Simulation summary

Au₅Ca₄Ge₃ (Cm, No. 8) by r²SCAN => occupation n_5d per Au atom 9.7, EF-referenced center of mass of the occupied Au 5d partial DOS -4.86 eV, occupation n_4s per Ge atom 1.6, EF-referenced center of mass of the occupied Ge 4s partial DOS -8.65 eV, occupation n_4p per Ge atom 3.5, EF-referenced center of mass of the occupied Ge 4p partial DOS -2.96 eV
KB5O7(OH)2·H2O (P21/c) by r2SCAN+rVV10 => calculated direct band gap 6.84 eV
HgAs (R-3m) by r²SCAN => non-SOC r2SCAN band gap 0.22 eV
NaLa5Se8 (I-4) by r2SCAN+rVV10 shifted to the HSE06 gap => n⊥c (λ = 589 nm) 3.04, index of refraction along c at a wavelength of 589 nm 3.06
Zn₂Rh₃ (P4/mmm, No. 123) by r²SCAN => formation energy -0.30 eV/atom
CrAsS (Pca2₁, No. 29) by r²SCAN => mean Bader atomic volume of chromium 10.8 Å³, mean Bader atomic volume of arsenic 21.1 Å³, mean Bader atomic volume of sulfur 20.7 Å³
Ga₂InKCl₈ (P-3m1, No. 164) by r2SCAN+rVV10 => effective mass of electrons 0.62 m_e
RbCuAm2S4 (Cmcm) by r²SCAN => EF-referenced center of mass of the occupied Am 5f partial DOS -0.68 eV, occupation n_3p per S atom 4.7, EF-referenced center of mass of the occupied S 3p partial DOS -3.00 eV
Ir₂ScSiB (I4mm, No. 107) by HSE => calculated energy band gap 0.00 eV
Tl₂HgCs₂Te₂ (C2/m, No. 12) by r2SCAN+rVV10 shifted to the HSE06 gap => n at 589 nm along the indicatrix axis 8° from the crystallographic c axis 3.22, nb(589 nm) 3.51, refractive index at 589 nm nearly normal to the bc plane 4.52
Na3Mn3FeS8 (R-3m) by r²SCAN => site-projected magnetic moment of Mn 3.52 μ_B, site-projected magnetic moment of Fe -3.72 μ_B
Cr₂SrF₆ (C2/m, No. 12) by r2SCAN+U => energy above the hull (EAH) 71 meV/atom, ρ_calc 3.67 g/cm³
Hf₂ON₂ (P1, No. 1) by r²SCAN => elastic modulus c45 6.9 GPa, elastic modulus c46 -1.1 GPa, elastic modulus c56 -0.8 GPa
Au₄Ca₄Ba₃ (Immm, No. 71) by r²SCAN => C_abs/V of a small sphere in water (400–700 nm) 55 μm²/μm³, C_abs/V of a small sphere in water (700–1350 nm) 6.4 μm²/μm³
PtScP (P-62m, No. 189) by r²SCAN => density of states at the Fermi level with spin-orbit coupling 0.16 per eV per atom, E_coh (SOC) 5.50 eV/atom
MoGdO₄F (P2₁/c, No. 14) by r²SCAN => elastic modulus c46 4.2 GPa
CaMg(AsO4)F (C2/c) by r²SCAN => energy above the hull (EAH) 0.0 meV/atom, cohesive energy 5.09 eV/atom, ρ_calc 3.80 g/cm³ [expt.: density = 3.77 g/cm³ (tilasite, single crystal)]
FeNiSe₄ (P2₁/c, No. 14) by r²SCAN => dE_g/dP -58.7 meV/GPa, calculated volumetric deformation potential of the energy gap 5.32 eV, calculated change in the smallest direct energy gap per unit volumetric strain 5.46 eV, d(log moment)/d(log volume) 1.78, bulk modulus −V(∂P/∂V) 90.6 GPa
ZnAgLa (C2/m, No. 12) by r²SCAN => V/N 23.3 Å^3/atom
BaCu3Sb2 (C2/m) by r²SCAN => formation energy -0.41 eV/atom
WTi₂Si₆ (C222, No. 21) by r²SCAN => zz component of the Ti electric-field-gradient tensor in its principal axis system -1.95 ×10²¹ V/m², titanium electric field gradient (EFG) asymmetry parameter 0.76, unsigned quadrupole coupling constant (QCC) of Ti 11.6 MHz, highest zero-field quadrupole resonance frequency of the Ti nuclei 2.34 MHz, zz component of the W electric-field-gradient tensor in its principal axis system 5.69 ×10²¹ V/m², tungsten electric field gradient (EFG) asymmetry parameter 0.07
Ag₈Sc (I4/mmm, No. 139) by r²SCAN => zz component of the Sc electric-field-gradient tensor in its principal axis system -1.80 ×10²¹ V/m², scandium electric field gradient (EFG) asymmetry parameter 0.00, unsigned quadrupole coupling constant (QCC) of Sc 9.57 MHz, highest zero-field quadrupole resonance frequency of the Sc nuclei 2.05 MHz
Zn₂PtSc (Pmmn, No. 59) by r²SCAN => mean Bader effective charge QB of Sc 1.59 e, mean Bader effective charge QB of Pt -1.56 e, mean Bader effective charge QB of Zn -0.01 e
Ga2SeS2 (I41md) by HSE => calculated energy band gap 3.51 eV